DFT (PBEsol) predicts that monoclinic BiHg4Ca2Ba2Sb3 (#8) has a mean distance from the Hg site to its first shell of neighbours of 3.089 Å.